gas-phase dissociative attachment (e + In(OAc) → OAc + In⁻) was studied in B2GP-PLYP-D3(BJ)//ωB97X-D3(BJ) (remark: not checked against measurements; an atom's spin-orbit lowering may be too small), where its thermodynamic threshold (T = 0 K) equals 4.16 eV.